Computed values

| compound | space group | theory | g(E_F) [per eV per atom] |
|---|---|---|---|
| Cs3Pa3ZrTe8 | R-3m | r2SCAN+rVV10 | 0.52 |
| ZrRh5Si | P4/mmm | r²SCAN | 0.64 |
| MgNi3Sn2 | P6/mmm | r²SCAN | 0.65 |
| Hf3Si2 | P4/mbm | r²SCAN | 0.64 |
| Hf3Pt5 | P4/mmm | r²SCAN | 0.38 |
| CaMg3Pt | P21/m | r²SCAN | 0.44 |
| Mg5Pt6Cu | Immm | r²SCAN | 0.27 |
| Sc4Ta2In3C3 | C2/c | r²SCAN | 0.47 |
| Co2PtSe6 | C2/m | r2SCAN+rVV10 | 0.50 |
| Y10Ge3Se7 | C2/m | r²SCAN | 0.32 |
| Mn4Pt15Al | P4/mmm | r²SCAN | 0.74 |
| NbRh3Sn2 | Imma | r²SCAN | 0.38 |
| La2MnAlO6 | P4/mmm | r2SCAN+U | 0.078 |
| TbPd2Si2 | I4/mmm | r²SCAN | 0.42 |
| LaCuSi | Immm | r²SCAN | 0.32 |
| YZrPb | P4/nmm | r²SCAN | 0.60 |